Simulation summary

DFT-HSE06 gives near-interface V_O, monoclinic HfO<sub>2</sub>(001) on amorphous SiO<sub>2</sub> (3.5 Å from interface 2 on the m-HfO<sub>2</sub> side, 3-fold Hf-coordinated site) (remark: one site in one model; this method missed its lab check) a vertical -1→-2 transition level above the VBM of monoclinic HfO<sub>2</sub> of 6.07 eV, a Franck-Condon relaxation energy in charge state -2 after the vertical transition from -1 of 0.63 eV, a vertical -2→-1 transition level above the VBM of monoclinic HfO<sub>2</sub> of 4.66 eV, a Franck-Condon relaxation energy in charge state -1 after the vertical transition from -2 of 0.78 eV and a ΔQ (-1/-2) of 3.3 amu^½ Å.